## W5Ta3Mo (Imm2)
MACE-MPA-0 (machine-learned potential) results
modulus of rigidity (Hill average): 120.7 GPa
modulus of elasticity (Hill average): 322.4 GPa
maximum phonon frequency at Γ (simulation cell): 217.8 cm-1
excess enthalpy over a mechanical mixture of I4/mmm W5Mo4 and I4/mmm W5Ta4: -36.20 meV atom⁻¹
polycrystalline Poisson's ratio ν (Hill average): 0.336
isotropic aggregate VP: 5.321 km s⁻¹

## Fr1 Na2 S4 Sb1 (I-42m), neutral vacant sodium site, 32-atom supercell, elemental reference states
r2SCAN results
E_f: 3.8 eV

## La5Co2Ge (Fmmm), neutral Ge-on-Co antisite, 32-atom cell
BEEF-vdW results
density of states within about 0.4 eV of the Fermi energy: 0.988 states/eV per atom

## Co4 Ga1 Sc5(110) surface (P4/mmm), 8.8 Å thin film
LDA results
net magnetization: 0.0 μ_B/atom